Calculated properties

Calculations on an F atom (bonded to Hf of the surface; accepting 2 H bonds from O) of reacted HF (split into F (on Hf) and H (on O)) on (-111)-oriented monoclinic HfO2 with a hydroxylated surface holding 2.3 terminal OH, 2.3 bridged OH and 2.3 H2O per square nanometre (adsorption density 0.76 nm⁻²) with r2SCAN+rVV10 (remark: other products may be lower) yield an adsorbate–surface F–Hf bond length of 2.09 Å, a d_min(H···A) for H-bonds accepted from O of 1.68 Å and a height relative to the topmost heavy atom of the surface before adsorption of -0.3 Å.